According to band alignment in G0W0 (on r²SCAN's bands), a (112)-oriented Ir4Si5 surface in P-4c2 (remark: the crystal distorts in a learned potential) has a G₀W₀ ionisation potential (IP) of 4.99 eV and a G0W0 electron affinity of 4.38 eV.
At the r²SCAN level, MgTi4N5 in I4/m shows a formation energy of the most stable exchange antisite pair of 0.13 eV.
At the r²SCAN+D4 level, a (310)-oriented AsTe2 surface in C2/m shows a workfunction of 5.0 eV.
At the r²SCAN+U level, a neutral O vacancy in Ni6GeO8 in Fm-3m shows a net magnetic moment of the vacancy supercell relative to the pristine supercell of 0.00 μB.